Calculated properties

AgCl6IrRb2 in Fm-3m by derived from HSE06 under pressure (with r²SCAN+rVV10's cells and pressures) => size of the slope of the HSE06 band gap with the logarithm of the volume 0.49 eV
KNaTe in Pnma by derived from HSE06 under pressure (with r²SCAN+rVV10's cells and pressures) => size of the slope of the HSE06 band gap with the logarithm of the volume 3.31 eV